Relaxed structures from a DFT study of an N vacancy near the interface of Si3N4 on the polar faces of GaN

They can include metastable forms and reference structures, such as a clean host or a free molecule. Learned potentials proposed many of the starting structures, and made any amorphous part.

A periodic cell (Ga75H21N145Si50, net moment 1 μB), relaxed in r2SCAN:
291
Lattice="11.4786 0 0 -0.4415 11.4701 0 -0.2932 -0.2245 23.9293" pbc="T T T"
H 7.159 10.373 0.024
N 10.171 1.194 0.442
N 9.077 4.356 0.54
N 0.007 6.587 0.509
N 5.856 5.103 0.74
N 6.927 2.006 0.81
N 0.749 3.575 0.843
N 3.227 5.715 0.754
N 2.171 8.827 0.795
N 10.514 9.604 0.77
N 4.283 11.105 0.781
N 1.673 0.396 0.858
N 3.777 2.681 0.861
N 8.254 7.359 0.88
N 5.243 8.127 0.983
N 7.391 10.44 1.007
Ga 8.695 2.476 1.187
Ga 7.717 5.547 1.268
Ga 1.776 6.999 1.258
Ga 10.093 7.809 1.321
Ga 9.217 10.96 1.308
Ga 6.494 0.307 1.448
Ga 0.39 1.654 1.352
Ga 5.636 3.222 1.377
Ga 10.854 4.842 1.352
Ga 0.812 10.145 1.372
Ga 3.351 0.872 1.481
Ga 2.543 4.028 1.5
Ga 3.887 9.385 1.509
Ga 7.005 8.655 1.564
Ga 4.796 6.409 1.732
N 8.769 2.49 3.229
N 0.338 1.728 3.326
N 10.916 4.816 3.283
N 7.81 5.536 3.259
N 1.7 7.043 3.252
N 10.079 7.827 3.281
N 0.791 10.093 3.346
N 9.201 10.925 3.286
N 6.503 0.196 3.402
N 3.444 0.946 3.421
N 5.612 3.272 3.355
N 2.541 4.022 3.406
N 3.88 9.373 3.425
N 6.981 8.616 3.467
N 4.762 6.343 3.57
Ga 6.984 2 3.936
Ga 9.154 4.265 3.924
Ga 1.652 0.429 3.987
Ga 10.063 1.233 3.973
Ga 3.876 2.732 4.035
Ga 0.753 3.501 3.979
Ga 6.1 5.008 4.042
Ga -0.076 6.579 3.959
Ga 8.318 7.302 3.974
Ga 2.097 8.835 4.001
Ga 10.501 9.627 3.962
Ga 7.439 10.436 4.008
Ga 2.962 5.796 4.065
Ga 5.218 8.146 4.126
Ga 4.32 11.168 4.073
N 10.069 1.218 5.935
N 6.981 1.985 5.912
N 0.784 3.503 5.93
N 9.185 4.272 5.887
N -0.079 6.572 5.912
N 8.319 7.326 5.922
N 2.107 8.853 5.948
N 10.503 9.635 5.917
N 1.662 0.443 5.953
N 3.873 2.742 5.976
N 6.098 5.024 5.969
N 2.986 5.796 5.987
N 5.21 8.106 6.032
N 7.434 10.411 5.954
N 4.319 11.156 6.006
Ga 6.542 0.207 6.601
Ga 3.419 0.96 6.626
Ga 0.353 1.723 6.613
Ga 8.739 2.49 6.567
Ga 5.651 3.233 6.598
Ga 2.543 4.006 6.62
Ga 10.951 4.781 6.564
Ga 7.869 5.544 6.563
Ga 4.767 6.295 6.611
Ga 1.675 7.081 6.61
Ga 10.081 7.861 6.574
Ga 7.002 8.622 6.584
Ga 3.862 9.373 6.628
Ga 0.783 10.135 6.61
Ga 9.198 10.906 6.603
N 8.743 2.49 8.518
N 5.647 3.228 8.54
N 10.975 4.782 8.516
N 7.866 5.556 8.492
N 4.771 6.279 8.548
N 1.694 7.081 8.538
N 10.093 7.891 8.524
N 6.989 8.62 8.519
N 6.533 0.189 8.556
N 3.428 0.962 8.572
N 0.37 1.724 8.579
N 2.557 4.008 8.564
N 3.869 9.352 8.555
N 0.798 10.136 8.574
N 9.2 10.901 8.559
Ga 9.192 4.291 9.123
Ga -0.078 6.589 9.137
Ga 8.324 7.343 9.12
Ga 5.22 8.078 9.137
Ga 10.071 1.22 9.189
Ga 6.98 1.974 9.188
Ga 3.88 2.741 9.23
Ga 0.812 3.505 9.245
Ga 6.114 5.007 9.159
Ga 2.994 5.792 9.206
Ga 2.112 8.853 9.229
Ga 7.431 10.393 9.191
Ga 4.302 11.139 9.183
Ga 1.686 0.433 9.273
Ga 10.528 9.667 9.278
N 9.191 4.329 11.041
N 8.337 7.362 11.029
N 10.057 1.232 11.125
N 6.987 1.957 11.148
N 6.132 4.974 11.103
N 2.99 5.794 11.146
N -0.076 6.622 11.05
N 5.237 8.04 11.064
N 4.268 11.09 11.112
N 1.698 0.417 11.236
N 3.886 2.749 11.177
N 0.82 3.518 11.239
N 2.132 8.824 11.173
N 7.419 10.389 11.154
N 10.541 9.728 11.305
Ga 6.466 0.154 11.721
Ga 8.77 2.554 11.695
Ga 10.951 4.856 11.659
Ga 7.863 5.608 11.717
Ga 4.787 6.245 11.699
Ga 10.08 7.886 11.738
Ga 6.992 8.576 11.696
Ga 3.922 9.277 11.743
Ga 0.345 1.698 11.85
Ga 5.659 3.206 11.782
Ga 1.656 7.043 11.815
Ga 3.464 0.951 11.875
Ga 2.599 4.045 11.944
Ga 9.12 10.99 11.874
Ga 0.918 10.102 12.005
H 3.635 1.078 13.437
H 0.233 1.496 13.39
N 8.973 2.929 13.54
N 6.124 0.029 13.555
N 10.797 5.184 13.587
N 8.081 5.744 13.63
N 5.014 6.099 13.584
N 9.981 7.801 13.631
N 6.984 8.259 13.576
N 1.376 7.133 13.732
N 4.056 8.681 13.716
N 2.967 4.27 13.815
N 9.058 -0.031 13.917
N 5.607 3.132 13.875
N 1.571 9.834 13.929
H -0.003 4.528 14.008
H 6.581 3.401 14.068
Si 9.159 4.549 14.086
H 4.258 9.615 14.107
Si 8.388 7.391 14.152
Si 5.49 7.607 14.18
Si -0.235 6.823 14.277
Si 4.575 4.653 14.364
H 0.491 2.662 14.466
Si 2.37 8.345 14.453
H 9.363 10.947 14.47
Si 5.681 1.352 14.622
Si 6.99 11.157 14.611
Si 8.891 1.693 14.707
N 0.587 3.403 15.163
Si 0.937 10.612 15.249
N 7.324 1.356 15.293
Si 2.211 3.905 15.301
N 1.6 0.809 15.574
N 10.704 10.667 15.636
N 9.215 4.292 15.749
N 4.717 0.495 15.915
N 10.157 1.822 15.888
N 3.439 2.768 15.881
N 5.678 7.639 15.887
N 8.444 7.803 15.859
N 6.598 10.135 15.891
N -0.425 6.742 16.024
N 4.754 4.87 16.086
N 2.788 8.05 16.116
Si 10.639 3.447 16.18
Si -0.043 0.803 16.289
Si 3.103 1.21 16.332
H 9.01 5.057 16.38
N 1.974 5.255 16.428
Si 7.028 8.556 16.445
Si 4.348 7.952 16.849
Si 9.748 7.504 16.933
N 1.272 9.978 16.867
Si 5.295 10.847 16.899
Si 4.647 3.381 17.006
H 6.584 2.159 17.141
Si 3.482 5.413 17.21
Si 0.504 5.749 17.162
Si -0.377 10.156 17.251
N 4.226 9.591 17.48
N -0.38 4.201 17.618
Si 2.505 9.159 17.589
N 5.826 2.423 17.776
N 10.26 8.891 17.906
N -0.074 0.284 17.985
N 2.765 1.381 18.011
H 6.723 5.853 17.968
N 6.849 0.041 18.122
N 9.288 6.356 18.137
N 3.987 6.783 18.07
N 3.603 4.045 18.205
N 7.079 8.733 18.156
H 2.178 0.667 18.414
N 0.506 6.798 18.569
Si 7.834 5.833 18.934
Si 7.395 10.334 18.867
N 9.739 2.179 19.049
Si 2.936 2.764 19.032
Si 10.082 3.859 19.042
Si 6.048 1.231 19.166
H 8.727 2.099 19.212
N 2.095 8.877 19.33
Si 10.426 0.656 19.372
Si 10.499 6.469 19.374
N 8.39 4.327 19.498
N 9.014 10.668 19.46
Si 10.129 9.288 19.618
Si 6.486 8.123 19.725
Si 4.108 6.485 19.808
Si 1.462 7.347 19.933
N 5.029 -0.098 19.966
N 4.272 2.402 20.129
N 1.552 3.063 20.053
N 10.981 4.946 20.072
N 2.433 5.973 20.248
N 4.841 8.061 20.227
N 7.131 1.9 20.318
N 5.098 5.246 20.276
N 7.438 6.839 20.308
N 9.868 7.771 20.313
N 6.706 9.747 20.339
N 2.279 0.397 20.505
Si 1.188 4.69 20.603
N 0.023 9.908 20.558
Si 1.778 10.123 20.578
Si 7.458 3.488 20.748
Si 3.939 0.848 20.793
Si 4.803 9.768 20.807
Si 1.185 1.601 21.033
Si 4.978 3.784 20.953
N 11.061 0.916 21.085
H -0.371 10.695 21.092
H 7.838 0.803 21.541
Si 8.66 7.346 21.464
N 0.626 7.396 21.61
H 0.094 8.265 21.623
N 3.14 9.878 21.718
Si 7.295 10.056 21.952
N 8.477 0.2 22.124
N 0.798 4.815 22.333
N 9.493 5.942 22.309
N 8.201 8.684 22.389
N 5.549 10.138 22.426
N 4.15 0.981 22.494
Si 9.883 1.164 22.488
N 10.22 2.937 22.524
N 4.072 3.767 22.466
N 1.612 2.197 22.596
Si 8.991 4.228 22.636
Si -0.22 6.192 22.607
H 4.475 6.363 22.686
Si 0.394 3.322 23.039
Si 4.062 10.829 22.95
Si 3.307 2.327 23.07
Si 4.237 5.135 23.453
H 1.954 8.663 23.703
H 10.134 9.364 23.678
H 7.924 7.4 23.809
H 4.961 7.852 23.893

A periodic cell (Ga75H21N145Si50, charge +3), relaxed in HSE06:
291
Lattice="11.4786 0 0 -0.4415 11.4701 0 -0.2932 -0.2245 23.9293" pbc="T T T"
H 7.22 10.323 0.027
N 10.17 1.213 0.428
N 0.07 6.585 0.479
N 9.109 4.376 0.609
N 5.908 5.056 0.705
N 3.283 5.673 0.671
N 1.695 0.395 0.84
N 6.973 1.973 0.757
N 3.805 2.661 0.832
N 0.788 3.569 0.819
N 2.208 8.824 0.793
N 10.545 9.607 0.761
N 4.298 11.086 0.794
N 8.289 7.36 0.873
N 5.272 8.099 0.968
N 7.42 10.421 1.008
Ga 8.716 2.443 1.26
Ga 7.726 5.577 1.319
Ga 1.84 7.003 1.262
Ga 10.121 7.826 1.337
Ga 9.243 10.947 1.322
Ga 0.413 1.639 1.363
Ga 5.679 3.183 1.377
Ga 10.986 4.867 1.433
Ga 0.845 10.144 1.385
Ga 6.521 0.282 1.462
Ga 3.366 0.854 1.502
Ga 2.601 4.016 1.494
Ga 3.923 9.359 1.533
Ga 7.024 8.643 1.582
Ga 4.824 6.375 1.691
N 8.791 2.493 3.24
N 1.734 7.037 3.235
N 0.36 1.731 3.318
N 5.645 3.261 3.335
N 10.954 4.82 3.311
N 7.836 5.539 3.268
N 10.111 7.826 3.278
N 0.82 10.094 3.344
N 9.227 10.93 3.284
N 6.53 0.197 3.397
N 3.468 0.943 3.42
N 2.572 4.02 3.387
N 3.912 9.366 3.431
N 4.79 6.332 3.53
N 7.007 8.613 3.47
Ga 9.177 4.27 3.946
Ga 1.677 0.428 4.003
Ga 10.092 1.23 3.991
Ga 7.003 1.993 3.966
Ga 3.907 2.727 4.04
Ga 0.796 3.491 4.001
Ga 6.117 5.002 4.046
Ga -0.039 6.596 3.982
Ga 8.346 7.31 3.995
Ga 2.128 8.839 4.01
Ga 10.53 9.634 3.975
Ga 7.463 10.434 4.021
Ga 2.997 5.794 4.066
Ga 5.244 8.131 4.13
Ga 4.346 11.164 4.084
N 10.089 1.227 5.938
N 7.002 1.991 5.919
N 0.809 3.51 5.933
N 9.207 4.281 5.889
N -0.055 6.583 5.915
N 8.342 7.335 5.928
N 2.129 8.861 5.946
N 10.525 9.644 5.918
N 1.684 0.452 5.954
N 3.898 2.748 5.97
N 6.118 5.029 5.963
N 3.01 5.803 5.978
N 5.231 8.108 6.029
N 7.454 10.419 5.956
N 4.342 11.163 6.006
Ga 6.561 0.212 6.613
Ga 3.442 0.966 6.631
Ga 0.375 1.729 6.623
Ga 8.76 2.499 6.578
Ga 5.671 3.241 6.607
Ga 2.569 4.014 6.623
Ga 10.974 4.792 6.571
Ga 7.888 5.554 6.57
Ga 4.789 6.302 6.617
Ga 1.702 7.09 6.614
Ga 10.102 7.872 6.585
Ga 7.02 8.63 6.592
Ga 3.885 9.379 6.633
Ga 0.805 10.143 6.617
Ga 9.217 10.914 6.612
N 8.757 2.508 8.523
N 5.665 3.243 8.544
N 10.989 4.8 8.517
N 7.88 5.574 8.494
N 4.788 6.297 8.548
N 1.711 7.097 8.536
N 10.107 7.907 8.528
N 7.003 8.639 8.523
N 6.547 0.205 8.562
N 3.446 0.973 8.574
N 0.386 1.736 8.581
N 2.574 4.022 8.561
N 3.886 9.37 8.559
N 0.814 10.152 8.576
N 9.213 10.917 8.563
Ga 9.205 4.31 9.123
Ga -0.061 6.608 9.135
Ga 8.337 7.363 9.122
Ga 5.236 8.096 9.139
Ga 10.085 1.237 9.186
Ga 6.995 1.988 9.193
Ga 3.896 2.754 9.222
Ga 0.826 3.521 9.235
Ga 6.13 5.025 9.157
Ga 3.01 5.809 9.198
Ga 2.128 8.869 9.226
Ga 7.442 10.411 9.197
Ga 4.32 11.154 9.192
Ga 1.703 0.448 9.273
Ga 10.544 9.684 9.274
N 9.198 4.357 11.043
N 8.343 7.394 11.034
N 10.064 1.257 11.123
N 6.142 5 11.102
N 3.004 5.819 11.136
N -0.064 6.65 11.051
N 5.249 8.069 11.071
N 4.285 11.111 11.129
N 1.713 0.438 11.243
N 6.996 1.978 11.158
N 3.899 2.766 11.171
N 0.825 3.541 11.226
N 2.142 8.847 11.177
N 7.424 10.418 11.166
N 10.551 9.753 11.304
Ga 10.96 4.882 11.639
Ga 6.475 0.18 11.742
Ga 8.779 2.579 11.686
Ga 7.87 5.64 11.707
Ga 4.799 6.275 11.68
Ga 10.089 7.912 11.728
Ga 7.001 8.607 11.7
Ga 3.927 9.297 11.736
Ga 0.353 1.721 11.833
Ga 5.668 3.234 11.76
Ga 1.672 7.066 11.807
Ga 9.13 11.015 11.847
Ga 3.478 0.974 11.871
Ga 2.605 4.065 11.896
Ga 0.924 10.123 11.991
H 0.217 1.511 13.38
H 3.677 1.117 13.45
N 8.974 2.97 13.535
N 6.123 0.085 13.595
N 10.801 5.224 13.573
N 8.082 5.795 13.627
N 5.023 6.141 13.573
N 9.991 7.84 13.63
N 6.987 8.319 13.599
N 1.397 7.15 13.733
N 4.056 8.706 13.736
N 2.962 4.299 13.774
N 9.032 0.026 13.947
N 5.602 3.183 13.888
H -0.005 4.561 13.979
N 1.571 9.838 13.957
H 6.571 3.468 14.072
Si 9.162 4.596 14.055
Si 8.396 7.438 14.144
H 4.255 9.645 14.109
Si -0.223 6.858 14.248
Si 5.496 7.645 14.173
Si 4.553 4.7 14.315
H 0.481 2.655 14.412
Si 2.379 8.359 14.462
H 9.334 10.998 14.483
Si 5.687 1.426 14.625
Si 8.879 1.741 14.699
Si 6.979 11.227 14.656
N 0.582 3.397 15.11
Si 2.19 3.93 15.233
N 7.315 1.433 15.337
Si 0.912 10.614 15.255
N 1.558 0.819 15.54
N 9.223 4.332 15.719
N 10.689 10.669 15.676
N 3.413 2.776 15.836
N 10.132 1.848 15.909
N 5.692 7.694 15.89
N 8.459 7.882 15.862
N 4.746 0.613 15.998
N 4.665 4.929 16.043
N -0.4 6.8 16.006
N 6.613 10.241 15.989
Si 10.644 3.471 16.111
N 2.798 8.052 16.162
Si -0.073 0.817 16.285
Si 3.062 1.217 16.279
H 9.077 5.119 16.334
N 1.919 5.256 16.379
Si 7.033 8.624 16.434
Si 4.579 3.448 16.913
Si 9.801 7.597 16.882
Si 4.371 7.963 16.87
N 1.283 10.03 16.9
Si 5.271 10.913 16.948
Si 0.466 5.746 17.123
H 6.683 2.417 17.178
Si 3.402 5.431 17.16
Si -0.365 10.198 17.289
N 4.23 9.612 17.511
N 11.068 4.207 17.572
Si 2.507 9.171 17.586
N 5.97 2.829 17.796
H 6.75 6.177 17.843
N 2.67 1.334 17.938
N 10.305 8.912 17.939
N -0.135 0.307 18.013
N 9.39 6.447 18.082
N 4.031 6.72 18.071
N 3.523 4.014 18.166
N 7.043 8.784 18.162
N 6.741 0.175 18.271
H 2.05 0.623 18.297
H 8.921 2.028 18.296
N 0.584 6.7 18.593
Si 7.908 6.022 18.751
Si 2.8 2.703 18.934
Si 9.972 3.866 18.925
Si 7.31 10.366 18.913
N 9.606 2.173 19.037
N 8.22 4.356 19
Si 6.663 3.715 19.227
N 2.104 8.826 19.337
Si 10.329 0.666 19.384
Si 5.794 1.137 19.418
Si 10.549 6.473 19.362
N 8.94 10.658 19.492
Si 10.087 9.277 19.626
Si 4.234 6.223 19.738
Si 6.484 8.089 19.705
Si 1.598 7.24 19.899
N 4.067 2.164 20.026
N 1.448 2.99 19.995
N 5.386 4.79 20.007
N 10.851 4.892 20.04
N 4.5 11.237 20.086
N 2.542 5.824 20.238
N 7.489 6.818 20.238
N 9.896 7.74 20.323
N 4.882 7.84 20.282
N 6.613 9.698 20.349
N 6.473 2.466 20.415
N 2.126 0.277 20.5
Si 1.108 4.612 20.533
N -0.053 9.856 20.608
Si 1.692 10.009 20.593
Si 3.741 0.654 20.828
Si 4.986 3.362 20.905
Si 4.735 9.597 20.877
Si 1.099 1.55 21.009
N 10.947 0.93 21.092
H -0.409 10.666 21.12
Si 8.662 7.353 21.429
N 0.696 7.326 21.526
H 0.148 8.189 21.491
N 3.08 9.797 21.74
Si 7.232 10.018 21.94
N 8.356 0.204 22.191
N 0.789 4.776 22.271
N 9.53 5.955 22.333
N 8.178 8.672 22.341
N 4.158 3.648 22.395
N 4.073 0.893 22.481
Si 9.809 1.164 22.505
N 1.6 2.167 22.546
N 10.195 2.969 22.523
N 5.498 10.039 22.455
H 7.592 0.723 22.639
Si -0.115 6.204 22.599
H 4.591 6.22 22.565
Si 9.335 4.377 22.933
Si 0.429 3.303 23.031
Si 4.026 10.761 22.983
Si 3.292 2.264 23.065
Si 4.319 5.042 23.406
H 2.003 8.674 23.706
H 10.184 9.376 23.673
H 7.942 7.393 23.807
H 4.997 7.859 23.879

A periodic cell (Ga75H21N145Si50, charge +3), relaxed in HSE06:
291
Lattice="11.4786 0 0 -0.4415 11.4701 0 -0.2932 -0.2245 23.9293" pbc="T T T"
H 7.21 10.331 0.015
N 10.211 1.239 0.361
N 5.86 5.033 0.612
N 0.116 6.642 0.561
N 3.239 5.715 0.672
N 1.72 0.422 0.839
N 6.979 1.976 0.754
N 3.8 2.708 0.791
N 9.166 4.324 0.816
N 2.229 8.854 0.817
N 10.561 9.627 0.771
N 4.316 11.116 0.774
N 0.785 3.592 0.863
N 8.31 7.355 0.867
N 5.291 8.112 0.96
N 7.436 10.428 0.992
Ga 8.713 2.558 1.258
Ga 7.836 5.516 1.278
Ga 1.838 7.052 1.35
Ga 9.256 10.986 1.293
Ga 0.411 1.645 1.377
Ga 5.699 3.194 1.366
Ga 10.846 4.833 1.427
Ga 10.131 7.841 1.363
Ga 0.859 10.17 1.393
Ga 6.554 0.302 1.471
Ga 3.386 0.874 1.511
Ga 2.582 4.044 1.513
Ga 3.95 9.384 1.529
Ga 7.057 8.64 1.575
Ga 4.862 6.378 1.679
N 0.364 1.74 3.327
N 8.783 2.476 3.285
N 5.65 3.276 3.326
N 10.983 4.835 3.346
N 7.82 5.57 3.286
N 1.749 7.065 3.289
N 10.117 7.841 3.298
N 9.238 10.943 3.268
N 6.536 0.205 3.401
N 3.48 0.963 3.421
N 2.583 4.035 3.397
N 3.924 9.385 3.428
N 0.831 10.115 3.351
N 4.796 6.342 3.515
N 7.017 8.629 3.465
Ga 9.181 4.281 3.916
Ga 1.682 0.448 4.009
Ga 10.088 1.24 3.999
Ga 7.013 2.004 3.972
Ga 3.92 2.748 4.044
Ga 0.791 3.514 4.006
Ga 6.131 5.018 4.048
Ga -0.038 6.595 3.998
Ga 8.346 7.315 4
Ga 2.139 8.865 4.026
Ga 10.536 9.649 3.973
Ga 7.476 10.446 4.014
Ga 3.01 5.807 4.078
Ga 5.256 8.143 4.121
Ga 4.358 11.178 4.087
N 6.999 1.999 5.93
N 0.818 3.515 5.945
N 9.209 4.291 5.89
N -0.049 6.597 5.936
N 8.347 7.348 5.938
N 10.533 9.656 5.923
N 1.693 0.462 5.96
N 10.098 1.232 5.952
N 3.903 2.758 5.975
N 6.117 5.038 5.97
N 3.019 5.812 5.989
N 5.237 8.116 6.024
N 2.137 8.876 5.96
N 7.461 10.428 5.955
N 4.347 11.172 6.01
Ga 6.567 0.22 6.611
Ga 3.449 0.977 6.633
Ga 0.381 1.738 6.626
Ga 8.765 2.512 6.569
Ga 5.675 3.252 6.61
Ga 2.573 4.023 6.625
Ga 10.973 4.799 6.566
Ga 7.895 5.561 6.564
Ga 4.796 6.312 6.62
Ga 1.706 7.1 6.618
Ga 10.107 7.883 6.587
Ga 7.026 8.638 6.589
Ga 3.894 9.387 6.634
Ga 0.81 10.155 6.622
Ga 9.223 10.921 6.614
N 8.759 2.512 8.524
N 10.992 4.805 8.52
N 7.883 5.582 8.496
N 1.716 7.103 8.543
N 10.112 7.914 8.535
N 7.005 8.642 8.525
N 6.549 0.207 8.564
N 3.449 0.98 8.58
N 0.392 1.74 8.589
N 5.666 3.25 8.55
N 2.578 4.029 8.567
N 4.791 6.304 8.554
N 3.891 9.373 8.563
N 0.819 10.159 8.587
N 9.216 10.919 8.569
Ga 9.208 4.315 9.114
Ga -0.058 6.612 9.133
Ga 8.342 7.369 9.122
Ga 5.241 8.101 9.14
Ga 10.087 1.242 9.179
Ga 6.996 1.991 9.184
Ga 3.898 2.761 9.223
Ga 0.828 3.527 9.23
Ga 6.134 5.032 9.153
Ga 3.014 5.815 9.198
Ga 2.133 8.873 9.227
Ga 7.444 10.413 9.191
Ga 4.322 11.159 9.187
Ga 1.708 0.455 9.279
Ga 10.547 9.686 9.275
N 9.199 4.359 11.041
N 8.351 7.399 11.04
N 10.064 1.256 11.12
N 6.144 5.003 11.103
N 3.007 5.82 11.142
N -0.059 6.651 11.054
N 5.252 8.069 11.077
N 4.28 11.11 11.127
N 6.99 1.976 11.155
N 3.897 2.772 11.178
N 0.825 3.542 11.227
N 2.145 8.844 11.183
N 7.423 10.416 11.162
N 1.721 0.443 11.262
N 10.555 9.752 11.314
Ga 10.961 4.883 11.631
Ga 6.474 0.176 11.728
Ga 8.775 2.578 11.668
Ga 7.872 5.643 11.697
Ga 4.801 6.274 11.681
Ga 10.099 7.909 11.739
Ga 7.004 8.608 11.7
Ga 3.93 9.296 11.736
Ga 0.35 1.726 11.831
Ga 5.67 3.239 11.754
Ga 1.673 7.063 11.809
Ga 9.128 11.013 11.833
Ga 3.49 0.98 11.867
Ga 2.599 4.069 11.894
Ga 0.927 10.121 11.986
H 0.199 1.527 13.378
H 3.761 1.15 13.462
N 8.946 2.963 13.519
N 6.094 0.05 13.578
N 10.799 5.207 13.574
N 8.081 5.796 13.619
N 5.021 6.13 13.581
N 10.012 7.819 13.648
N 6.99 8.313 13.602
N 1.405 7.126 13.745
N 4.062 8.69 13.747
N 2.937 4.307 13.784
N 9 0.016 13.935
N 5.575 3.176 13.886
H -0.017 4.531 13.969
Si 9.151 4.586 14.033
N 1.588 9.817 13.956
H 6.544 3.447 14.088
Si 8.405 7.433 14.138
H 4.259 9.632 14.111
Si 5.502 7.632 14.177
Si 4.536 4.692 14.313
Si -0.208 6.827 14.271
H 0.462 2.645 14.412
Si 2.388 8.337 14.463
H 9.302 10.989 14.467
Si 5.624 1.396 14.586
Si 6.948 11.214 14.639
Si 8.833 1.729 14.673
N 0.561 3.376 15.123
Si 2.162 3.926 15.236
Si 0.918 10.593 15.242
N 7.266 1.421 15.311
N 1.533 0.804 15.497
N 9.208 4.321 15.696
N 10.693 10.634 15.658
N 3.366 2.754 15.822
N 10.099 1.823 15.868
N 5.697 7.674 15.902
N 8.47 7.891 15.851
N 4.698 0.578 15.987
N 6.586 10.223 15.97
Si 10.609 3.439 16.092
N 4.642 4.907 16.054
N -0.379 6.758 16.05
Si -0.098 0.799 16.232
N 2.792 8.016 16.172
Si 3.019 1.193 16.263
H 9.055 5.111 16.304
N 1.885 5.213 16.426
Si 7.039 8.621 16.427
Si 4.51 3.417 16.892
Si 9.813 7.597 16.867
Si 4.371 7.952 16.873
N 1.31 10.047 16.905
Si 5.251 10.893 16.932
H 6.572 2.334 17.163
Si 3.383 5.429 17.176
Si 0.428 5.657 17.193
Si -0.346 10.203 17.275
N 4.223 9.589 17.522
N 10.977 4.137 17.599
Si 2.496 9.133 17.596
N 5.839 2.69 17.798
N 2.582 1.358 17.916
H 6.657 6.364 17.879
N 10.373 8.887 17.923
N -0.148 0.326 17.969
N 9.351 6.45 18.041
N 4.011 6.72 18.092
N 6.747 0.177 18.232
N 3.507 4.013 18.169
N 7.08 8.802 18.152
H 2.003 0.626 18.299
H 8.668 1.823 18.273
N 7.993 4.335 18.616
Si 9.673 3.769 18.729
Si 7.847 6.042 18.688
N 0.555 6.421 18.791
N 9.399 2.086 18.935
Si 2.783 2.704 18.914
Si 7.326 10.386 18.882
Si 6.544 3.718 19.135
Si 10.293 0.669 19.323
Si 5.757 1.178 19.326
N 2.059 8.746 19.341
Si 10.426 6.391 19.371
N 8.962 10.641 19.445
Si 10.125 9.275 19.596
Si 6.572 8.115 19.71
Si 4.338 6.321 19.755
N 4.071 2.141 19.964
N 5.368 4.815 19.979
N 10.129 4.781 20.039
Si 1.577 7.165 20.002
N 4.511 11.262 20.029
N 1.599 3.094 20.13
N 7.554 6.807 20.237
N 9.957 7.747 20.288
N 4.963 7.89 20.27
N 6.651 9.739 20.333
N 6.437 2.51 20.375
N 2.753 5.91 20.445
N 2.116 0.296 20.492
N -0.046 9.878 20.597
Si 1.695 10.006 20.575
Si 3.744 0.638 20.804
Si 4.938 3.368 20.833
Si 4.798 9.657 20.845
N 10.933 0.978 20.988
Si 1.084 1.577 20.994
Si 2.073 4.464 21.119
H -0.401 10.71 21.071
Si 8.754 7.385 21.431
H 0.246 8.249 21.546
N 0.805 7.393 21.628
Si 10.139 4.53 21.668
N 3.12 9.876 21.693
Si 7.283 10.07 21.919
N 8.364 0.262 22.141
N 3.721 3.809 22.185
N 0.655 4.779 22.219
N 9.735 6.081 22.29
N 8.239 8.724 22.296
N 4.098 0.973 22.447
N 10.24 3.003 22.426
N 5.534 10.104 22.425
Si 9.808 1.222 22.464
H 7.603 0.771 22.607
N 1.522 2.158 22.572
H 4.53 6.254 22.553
Si -0.055 6.365 22.743
Si 4.067 10.817 22.972
Si 3.189 2.242 23.071
Si 0.348 3.264 23.118
Si 4.229 5.103 23.418
H 2.007 8.67 23.728
H 10.202 9.39 23.682
H 7.975 7.357 23.799
H 5.02 7.872 23.872
